Calculated properties

Measurements on AgGaGeS4 (Fdd2) find a band gap of 2.8 eV. With r²SCAN + spin-orbit coupling, we obtain for AGGS (AgGaGeS₄) (space group P1, #1) an E_g (r2SCAN+SOC) of 1.89 eV. Calculations on Sn₂Al₃NiY₃ (space group P-62m, #189) with r²SCAN yield an ω_p of 3.27 eV, an RMS Fermi velocity of 4.00 ×10⁵ m/s, a ρλ of 20.8 ×10⁻¹⁶ Ω m², a lowest free-carrier plasma energy of 2.90 eV, an ω_p,max of 3.45 eV and a product of resistivity and electron mean free path along the most favourable axis of 18.7 ×10⁻¹⁶ Ω m². With r²SCAN, we obtain for Zn₃AgSr₂ (space group Cm, #8) a reflectivity for light of wavelength 450 nm of 63 %, a reflectivity for light of wavelength 550 nm of 62 %, a reflectivity for light of wavelength 633 nm of 63 % and a reflectivity for light of wavelength 650 nm of 63 %. With r²SCAN, we obtain for PrBi2O4Cl (space group P4/mmm) an energy offset between the first and second valence bands of 0.29 eV. Calculations on Ga₂Cu₂Se₃S (space group C2, #5) with r²SCAN yield a Cu 3d electron count per atom (filled states) of 9.8, a Cu 3d-band center vs. VBM (occupied states) of -1.88 eV, a Ga 4s electron count per atom (filled states) of 1.0, a Ga 4s-band center vs. VBM (occupied states) of -8.08 eV, a Ga 4p electron count per atom (filled states) of 1.7 and a Se 4p electron count per atom (filled states) of 4.6. Calculations on NpRbCs₂Br₆ (space group P2₁/c, #14) with r²SCAN+U yield a volume of 43.8 Å³/atom. Calculations on Pd₄Ca₃Si₂ (space group C2/m, #12) with r²SCAN yield an elastic tensor component C44 of 39.7 GPa, an elastic tensor component C55 of 18.2 GPa, an elastic tensor component C66 of 24.9 GPa, an elastic tensor component C15 of -3.2 GPa, an elastic tensor component C25 of 8.2 GPa and an elastic tensor component C35 of 4.0 GPa. Calculations on PdCo₂Ge₂ (space group P4/mbm, #127) with r²SCAN + spin-orbit coupling yield a magnetocrystalline anisotropy constant of 0.13 MJ/m³ and a magnetocrystalline anisotropy (MCA) of 0.027 meV per magnetic atom. Calculations on Tb₃SmCs₄Se₈ (space group R-3m, #166) with r²SCAN+rVV10 yield a Tb–Se nearest-neighbor distance of 2.90 angstrom, a Sm–Se nearest-neighbor distance of 2.93 angstrom and a Cs–Se nearest-neighbor distance of 3.55 angstrom. Calculations on V(C₄O₄)F·2H₂O (space group P2₁/c, #14) with r²SCAN+U+rVV10 yield an elastic tensor component C44 of 16.4 GPa, an elastic tensor component C55 of 25.8 GPa, an elastic tensor component C66 of 19.6 GPa, an elastic tensor component C15 of 6.0 GPa, an elastic tensor component C25 of 4.7 GPa and an elastic tensor component C35 of 53.1 GPa. With r²SCAN, we obtain for Pt₆PdFe₅ (space group Cmmm, #65) a mean atoms-in-molecules (AIM) basin volume for Fe of 10.0 Å3, a mean atoms-in-molecules (AIM) basin volume for Pd of 14.3 Å3 and a mean atoms-in-molecules (AIM) basin volume for Pt of 17.6 Å3. With r²SCAN, we obtain for ordered V₃Ga₀.₅Al₀.₅ (space group Pm-3, #200) a V_zz(V) of -1.82 ×10²¹ V/m², a quadrupole asymmetry parameter for vanadium of 0.68, a V NQCC (absolute value) of 2.29 MHz, a highest ν_NQR(V) of 0.467 MHz, a V_zz(Ga) of 0.76 ×10²¹ V/m² and a quadrupole asymmetry parameter for gallium of 0.00. Calculations on ZnCuIrBa (space group R3m, #160) with r²SCAN yield an Ir–Zn nearest-neighbor distance of 2.53 angstrom, a Cu–Zn nearest-neighbor distance of 2.55 angstrom and a Ba–Cu nearest-neighbor distance of 3.00 angstrom. Calculations on SnAlMo₃Nb₃ (space group R3, #146) with r²SCAN yield a shear modulus of elasticity of 94.4 GPa, an E of 244 GPa, a Poisson ratio of 0.30, a density of 8.75 g/cm3, a hydrostatic bulk modulus of 199 GPa and a universal elastic anisotropy index of 0.26. Calculations on Cs2IrF6 (space group P-3m1) with r²SCAN + spin-orbit coupling yield a magnetocrystalline anisotropy constant of -12.4 MJ/m³ and a magnetocrystalline anisotropy (MCA) of -13 meV per magnetic atom. Calculations on In₂Pd₂Ti₃ (space group R-3m, #166) with r²SCAN yield an average interband contribution to Im(ε) in the 800–2500 nm range of 31.